* O_i point defect near the interface of a-Al$_{2}$O$_{3}$ on a-InGaZn$_{4}$O$_{7}$, 0.7 Å into the amorphous Al2O3 from interface 1, bonded to 1 Al + 3 Zn at charge +1, bonded to 1 Al + 1 Ga + 1 Zn at charge -2: TASK (remark: one site in one model; one charge is only metastable; the glass itself may hold the carrier; the defect moves or rebonds away from this site; not converged with the cell's size; its depth differs with its charge; the same calculation in HSE06 missed its lab check) (+1/-1) charge transition level above the a-InGaZn$_{4}$O$_{7}$ VBM -0.01 eV
* substitutional Ga on an Hf site near the amorphous HfO$_{2}$/amorphous InGaZn$_{4}$O$_{7}$ interface, layer: amorphous HfO$_{2}$, distance from interface 2: 6.0 Å, bonded atoms: 6 O: HISS (remark: one site in one model; the glass itself may hold the carrier; involves a charge at which the stack's own anions bond to each other; not converged with the cell's size; the same calculation in HSE06 missed its lab check) (+3/+2) charge transition level above the a-InGaZn$_{4}$O$_{7}$ VBM 0.33 eV